With rev-vdW-DF2, we obtain for O adatom on the Mo(321) surface with an initial O areal density of 18.9 nm⁻² (1.11 nm² cell) (remark: this method missed its lab check on clean surfaces; the surface itself rearranges; the layer rearranges into a higher form than its reference, and a lower one may exist; an adsorbed state may be short-lived; the layer has a lower arrangement that the search missed; may include a further rebuilding of the surface) a formation energy (against H2O(g) and H2(g)) of 0.40 eV and a change in adsorption energy from the clean surface (positive if weaker) of 2.22 eV. Calculations on a freestanding Hf0.5Zr0.5O2 membrane with (100) faces and 6 cation layers, derived from the polar oIII polymorph (Pca2_1) (polar axis c, Hf and Zr in alternate planes, 1×2 cell, bare, doped with 2 In for Hf and 1 O vacancy per 51 Å² cell, dopants in the middle layers) with PBEsol on r²SCAN+rVV10 geometries (remark: not checked against measurements; the doped film is only metastable; includes a rearrangement of a face) yield a solution energy (taking up bixbyite In2O3 and giving off monoclinic HfO2) of 0.745 eV per In. With HSE06+rVV10 on r²SCAN+rVV10 geometries, we obtain for one Ta atom on free-standing pristine monolayer 1H-MoS2, at 4% biaxial tension (remark: not checked against measurements; a trap on the path costs more to leave; the highest hop lies on one face, not in the crossing; assumes that the spin changes freely) a barrier to pass through the sheet from where it lands of 0.77 eV. Calculations on the band of the symmetric Ru-C stretch of CH bonded to two C and Ru (one mode per cell) at the reacting site after the step RuCp2 → Ru(C5H5)* + C5H5* on bare Rh(111) (1.0 nm² cell) with PBEsol (remark: not checked against measurements; the product may have lower forms) yield an infrared intensity (per cell, field normal to the surface) of 1.8 km/mol. Calculations on an O atom (bonded to 2 In and 1 Ga; 3.24 Å from the defect) at an O vacancy with one H 2.0 Å away (charge -1; as H on metal; the missing O was bonded to 1 In and 2 Ga; the metals nearest to the vacant site are Ga at 1.5 Å, In at 1.6 Å, Ga at 2.3 Å, Ga at 3.3 Å and Zn at 3.6 Å) in amorphous In-Ga-Zn oxide (In:Ga:Zn = 1:4:1) with HSE06 on r²SCAN geometries (remark: such values missed their lab check; a learned potential made the glass; metals trap two of the electrons, and in HSE06 such forms are almost never as stable as charge +1) yield a quadrupole coupling C_Q of ¹⁷O of 5.81 MHz. Calculations on a recoiling W atom in WS2 (2H polytype, bonded to 6 S, 150-atom cell at 0 K, at r2SCAN+rVV10's lattice, kicked about 3° off [10-10], 65° from pointing at a bonded neighbour, on a line that passes 1.4 Å from the W atom 2.8 Å ahead, one trajectory after a recoil of 35.7 eV) with r²SCAN molecular dynamics yield a potential energy over the perfect crystal's (at 1055.81 fs) of 17.42 eV. Calculations on an N vacancy with added O near the Al2O3/Al0.25Ga0.75N(0001) interface (1.5 Å into the Al0.25Ga0.75N from interface 1, the Ga face, (0001), of Al0.25Ga0.75N against Al2O3) with HSE06 (remark: one site in one model; one charge is only metastable; this method missed its lab check) yield a transition level above valence band of Al0.25Ga0.75N (+1/0) of 4.12 eV and a transition level above valence band of Al0.25Ga0.75N (+1/-1) of 3.83 eV. Calculations on one impact of a neutral 25 eV Kr atom on Si(100)-(2×1), with one F on each dimer atom (incident along the normal, on a line that passes 1.31 Å from Si 2.5 Å below the top and 0.63 Å from Si 3.9 Å below the top, slab at 0 K, depths below the host's highest atom, negative above it) with r²SCAN molecular dynamics (remark: one trajectory, not a mean) yield a kinetic energy of the slab (at 54.2 fs) of 1.30 eV, a kinetic energy of the slab (at 63.8 fs) of 1.37 eV, a kinetic energy of the slab (at 76.8 fs) of 2.54 eV, a kinetic energy of the slab (at 105.2 fs) of 6.16 eV, a kinetic energy of the slab (at 258.2 fs) of 5.58 eV and a kinetic energy of the slab (at 468.2 fs) of 5.27 eV. Calculations on an O atom (neighbours In at 2.15 Å (which has 5 O), In at 2.17 Å (5 O), In at 2.27 Å (6 O), In at 2.38 Å (6 O); 2.65 Å from the defect) at an O vacancy (charge +2; the missing O was bonded to 4 In; nearest metals In at 2.2 Å, In at 2.4 Å, In at 2.5 Å, In at 2.8 Å and Zn at 3.3 Å) in a-InGaZnO (In:Ga:Zn = 3:1:1) (1 eV broadening, energy scale calibrated to ZnO's measured peak) with r²SCAN with half a core hole (remark: such values missed their lab check; a learned potential made the glass; includes a lasting rearrangement of the glass) yield an onset of the O K-edge absorption (where the cross-section reaches 0.25 Mb) of 531.26 eV, a centroid of the O K-edge absorption (over 528 to 548 eV) of 537.88 eV, a peak energy of the O K-edge absorption (1st of 2 peaks) of 534.1 eV and a peak energy of the O K-edge absorption (2nd of 2 peaks) of 539.1 eV. With rev-vdW-DF2//r²SCAN+rVV10, we obtain for the etch step (*Ge)2GeCl2 → the surface without it + GeCl2(g) (GeCl2 leaving; once the site has reacted with 1 HCl) on Cl-covered Si0.5Ge0.5(100) surface (2×1, 1 Cl on each dimer atom) (at the Ge that starts bonded to Cl at 2.17, Cl at 2.18, Ge at 2.45 and Ge at 2.46 Å, whose 2.45 Å bond breaks, whose 2.46 Å bond breaks, 1.22 nm² cell) (remark: not checked against measurements; includes the strain of a crowded layer; one random arrangement of the alloy) a reaction energy (to the adsorbed products, before desorption) of 0.71 eV. With r²SCAN-D4//ωB97X-D3(BJ), we obtain for the gas-phase dissociative ionization e⁻ + Mg(NMe2) → Mg + NMe2⁺ (rearranged) + 2 e⁻ (remark: not checked against measurements) a thermochemical threshold energy at 0 K of 7.33 eV. Calculations on an O atom (bonded to C, and to Hf of the surface; O-C 1.16 Å, O-surface Hf 2.50 Å) of intact adsorbed Co(CO)3(NO) on hydroxylated monoclinic HfO2(-111) surface (2.3 terminal OH/nm², 2.3 bridging OH/nm²) (coverage 0.76 per nm²) with r²SCAN ΔSCF on r²SCAN+rVV10 geometries (remark: not checked against measurements; a bond of the surface opens) yield a core-level O 1s binding-energy shift (relative to O bonded to C in gaseous Co(CO)3(NO)) of -1.66 eV, an initial-state part of the O 1s shift (relative to O bonded to C in gaseous Co(CO)3(NO)) of -0.24 eV and a final-state (screening) part of the O 1s shift (relative to O bonded to C in gaseous Co(CO)3(NO)) of -1.42 eV. With rev-vdW-DF2, we obtain for the reaction Ir(hfac)(CO)2* + O* → Ir(CF3C(O)CC(CF3)O)(CO)2* + OH* on Ir(111) precovered with 5.0 O per nm² (1.61 nm² cell, hfac: hexafluoroacetylacetonate) a C-H distance in the transition state (breaking bond) of 1.50 Å, a H-O distance in the transition state (forming bond) of 1.17 Å, a magnitude of the transition state's imaginary frequency (rigid slab) of 1205 cm-1, a net Bader charge on the adsorbate in the transition state of -1.07 e and a zero-point correction to the forward barrier of -0.22 eV. With r2SCAN, we obtain for an osmium atom occupying a molybdenum lattice site in hexagonal MoP (space group P-6m2) (rich limits set by the pure elements or spontaneous vacancies, ignoring other compounds) (remark: not checked against measurements) a solution energy (Mo-rich, Os from bulk Os) of 1.48 eV and a solution energy (P-rich, Os from bulk Os) of 0.07 eV. Calculations on anatase TiO2 with 1 In for Ti and 1 Cl for O in 16 formula units (lowest arrangement found, stress-free, space group Pm, the ideal anatase cell's axes a ≤ b) with r²SCAN+rVV10 (remark: this method missed its lab check; the cell is polar, so this may be a frozen ferroelectric's response) yield a soft-mode frequency along a of 57 cm-1, a soft-mode frequency along b of 50 cm-1, a soft-mode frequency along c of 312 cm-1, a soft-mode share of the ionic permittivity along a of 0.26, a soft-mode share of the ionic permittivity along b of 0.15 and a soft-mode share of the ionic permittivity along c of 0.15. With PBEsol on r²SCAN geometries, we obtain for a silicon atom occupying a vanadium lattice site in trigonal V2N (space group P-31m) (rich limits set by the pure elements or spontaneous vacancies, ignoring other compounds) (remark: not checked against measurements) a solution energy (V-rich, Si from bulk Si) of 2.34 eV and a solution energy (N-rich, Si from bulk Si) of 0.65 eV.